Calculated properties

| Crystal | System | Functional | Remark | EA [eV] |
|---|---|---|---|---|
| Bi₂S₃ | two-dimensional (2D) nanosheet, bilayer, parallel stacking, S over Bi | SCAN | - | 5.30 |
| InSe | two-dimensional (2D) nanosheet | HSEsol | - | 4.19 |
| BiSbSe2Te | sheet | PBE+D3(BJ) | - | 4.64 |
| WSTe | sheet, two layers, parallel, S over W | DFT-LDA | doubtful | 3.33 |
| MoTe₂ | two-dimensional (2D) nanosheet, 2L, parallel orientation, Te eclipsing Te | rev-vdW-DF2 | - | 4.01 |
| WSe₂ | two-dimensional (2D) nanosheet, bilayer, parallel stacking, Se over W | rev-vdW-DF2 | - | 3.88 |
| ZrSSe | sheet, two layers, parallel, Se over Zr | PBE+D3(BJ) | doubtful | 5.26 |
| WSSe | two-dimensional (2D) nanosheet, bilayer, parallel stacking, Se over S | DFT-LDA | doubtful | 4.80 |
| MoS₂ | two-dimensional (2D) nanosheet, bilayer, 180° twist, S above a hollow site | HSE06 hybrid DFT | - | 4.05 |
| WTe₂ | two-dimensional (2D) nanosheet, bilayer, 180° twist, Te on top of W | r2SCAN meta-GGA | - | 3.63 |
| ordered In₀.₅Ga₀.₅Se | two-dimensional (2D) nanosheet, bilayer, 180° twist, Se on top of Ga | PBE+D3(BJ) | doubtful | 4.34 |
| SnSb₂Se₂Te₂ | two-dimensional (2D) nanosheet | PBEsol+D3(BJ) | doubtful | 3.84 |
| BiAsSe₂Te | two-dimensional (2D) nanosheet, bilayer, 180° twist, Te on top of Bi | DFT-LDA | doubtful | 5.38 |
| MoSeTe | two-dimensional (2D) nanosheet, bilayer, 180° twist, Te on top of Se | PBE+D3(BJ) | doubtful | 4.70 |
| BiSnSbS₄ | two-dimensional (2D) nanosheet, two monolayers stacked with a 180° twist, sulfur above deeper-lying sulfur | DFT (PBE) | doubtful | 5.14 |
| InTe | sheet, two layers, turned 180°, Te over In | optB86b-vdW | - | 4.27 |
| WSeTe | sheet, two layers, parallel, Te over Se | SCAN | doubtful | 4.64 |
| ordered In₀.₅Ga₀.₅S | two-dimensional (2D) nanosheet, untwisted bilayer, S facing a hollow of the other layer | PBE+D3 | doubtful | 4.83 |
| CdF₂ | two-dimensional (2D) nanosheet, two monolayers stacked with a 180° twist, fluorine above fluorine | DFT-LDA | - | 5.82 |
| PtSe2 | sheet, two layers, parallel, Se over a deeper Se | r²SCAN+rVV10 | - | 4.66 |
| InS | sheet, two layers, parallel, S over S | DFT-LDA | - | 5.06 |
| ScBiSe2Te | sheet, two layers, parallel, Te over Sc | HSE06 hybrid DFT | doubtful | 6.05 |
| SnSb₂Te₄ | two-dimensional (2D) nanosheet, bilayer, parallel stacking, Te over Sb | rVV10 | - | 4.50 |
| WS2 | sheet, two layers, parallel, S over W | PBE+D3(BJ) | doubtful | 3.91 |